DFT results

r²SCAN with spin–orbit coupling predicts that Mg2O3Zn [Cmc21] has a valence spin splitting of 0.00 meV and a conduction spin splitting of 0.00 meV. r2SCAN gives BaIr2Sn2 [I4/mmm] a permittivity at 633 nm (ε1) of 4.5 and a permittivity at 633 nm (ε2) of 14. r2SCAN gives As2CaHK3O8 [C2/m] an electron density of states mass of 0.49 m_e, an effective density of conduction states at 300 K of 8.6e+18 per cm³, a distance to the next conduction band of 1.77 eV, a hole mass of 4.0 m_e, a hole density of states mass of 6.3 m_e and an effective density of valence states at 300 K of 4e+20 per cm³. r2SCAN predicts that Cr5Te6Se2 [C2/m] has a sizes of spin moments (with spin-orbit coupling, Te) of 0.20 μB, a sizes of spin moments (with spin-orbit coupling, Se) of 0.15 μB and a net spin moment (with spin-orbit coupling) of 14.73 μB per formula unit. r2SCAN gives Ta6Nb5Sb [Immm] a mean Bader charge (Ta) of 0.01 e, a mean Bader charge (Nb) of 0.19 e and a mean Bader charge (Sb) of -1.02 e. r2SCAN predicts that Ge2Rh4V [R-3m] has a largest spin moment within a sphere of 1.13 μB. r2SCAN gives Al4Ga2O9 [P-3c1] an elastic constant (C11) of 467 GPa, an elastic constant (C12) of 172 GPa, an elastic constant (C13) of 127 GPa, an elastic constant (C33) of 458 GPa, an elastic constant (C44) of 123 GPa and an elastic constant (C14) of 21.8 GPa. HSE06 gives As2Ba4ClI [P2/m] a calculated least direct gap of 1.66 eV, a calculated band gap with spin-orbit coupling of 1.63 eV and a calculated least direct gap with spin-orbit coupling of 1.63 eV. r²SCAN+rVV10 predicts that telluronevskite (Bi3Se2Te) has an elastic constant (C11) of 78.6 GPa, an elastic constant (C12) of 25.8 GPa, an elastic constant (C13) of 24.3 GPa, an elastic constant (C33) of 37.1 GPa, an elastic constant (C44) of 23.7 GPa and an elastic constant (C14) of 12.9 GPa. r²SCAN shifted to the HSE06 gap gives monoclinic silver dimolybdate an onset of direct absorption at 1 per μm of 3.23 eV, a calculated onset above band gap of 0.05 eV, an onset of direct absorption at 10 per μm of 3.41 eV, a direct absorption at 589 nm of 0.00 per μm and an efficiency of an ideal solar cell 0.5 μm thick by direct absorption of 2.6 %. r2SCAN gives In3Mg3NiRh2 [P-62m] a field gradient Vzz (Mg) of 1.03 ×10²¹ V/m², a field gradient's asymmetry (Mg) of 0.98, a quadrupole coupling size (Mg) of 4.95 MHz, a highest NQR line (Mg) of 1.31 MHz, a field gradient Vzz (Ni) of 1.26 ×10²¹ V/m² and a field gradient's asymmetry (Ni) of 0.00. HSE06 predicts that Cu2HfSe5Sr2 [C2/m] has a calculated least direct gap of 1.05 eV, a calculated band gap with spin-orbit coupling of 0.73 eV and a calculated least direct gap with spin-orbit coupling of 1.02 eV. r2SCAN predicts that Ir3Mg2Zr2 [R-3m] has a mean Bader basin volume (Mg) of 6.5 Å³, a mean Bader basin volume (Zr) of 13.5 Å³ and a mean Bader basin volume (Ir) of 29.7 Å³. r2SCAN gives BaPt2Sb2 [C2/m] a mean Bader basin volume (Ba) of 25.2 Å³, a mean Bader basin volume (Pt) of 25.1 Å³ and a mean Bader basin volume (Sb) of 23.2 Å³. r²SCAN+rVV10 gives Rb2S5TiZr [Cmc21] a quadrupole coupling size (Ti) of 19.9 MHz and a highest NQR line (Ti) of 4.07 MHz. r2SCAN predicts that K2NaO4 [Ibam] has a magnetisation of 0.11 T and a spin polarisation at Fermi level of -100 %. r2SCAN predicts that Pd2Pt4V [C2/m] has an electrons per atom (filled shells, V 3d) of 3.7, a band centre from the Fermi level (filled shells, V 3d) of -2.22 eV, an electrons per atom (filled shells, Pd 4d) of 9.2, a band centre from the Fermi level (filled shells, Pd 4d) of -3.24 eV, an electrons per atom (filled shells, Pt 5d) of 8.9 and a band centre from the Fermi level (filled shells, Pt 5d) of -3.47 eV. r2SCAN predicts that Ca3Ni2Zn4 [C2/m] has an interband ε2 (3 eV) of 7.3 and an interband ε2 (5 eV) of 3.8. r²SCAN+rVV10 predicts that Na2InPuBr6 [R3] has a volume of 32.8 Å³/atom. r2SCAN gives C2SiV3 [P63/mmc] a shear modulus of 132 GPa, a Young's modulus of 333 GPa, a Poisson ratio of 0.27, a density of 5.43 g/cm³, a hydrostatic bulk modulus of 236 GPa and a universal anisotropy index of 0.39. r2SCAN gives TiVCP [P63mc] a mean interband ε2 from 800 to 2500 nm of 42. r2SCAN predicts that N7NaP4 [Pmn21] has an electron density of states mass of 4.1 m_e, an effective density of conduction states at 300 K of 2e+20 per cm³, a distance to the next conduction band of 0.00 eV, a hole mass of 3.9 m_e, a hole density of states mass of 7.2 m_e and an effective density of valence states at 300 K of 4.9e+20 per cm³. r2SCAN predicts that Ge3Ho3Ir2 [Cmcm] has a colour CIELAB (L*) of 70, a colour CIELAB (a*) of 6, a colour CIELAB (b*) of -1 and a colour CIELAB (C*) of 6. r2SCAN predicts that CGa4O4 [Cmc21] has an energy of formation of -1.51 eV/atom.